DFT results

## SrAu2S2 [I41/amd]
r²SCAN results
density: 7.42 g/cm³
cohesive energy: 3.96 eV/atom

## NiSnSb2S6 [P21/c]
r²SCAN+rVV10 results
largest atomic moment: 1.37 μB
magnetisation: 0.00 T
lead of parallel spins over the best other order: -14 meV per magnetic atom

## NaCaSb [F-43m]
r²SCANh results
computed band gap: 2.37 eV

## CuFeHf2O6 [P-1]
r²SCAN+U results
volume: 12.0 Å³ per atom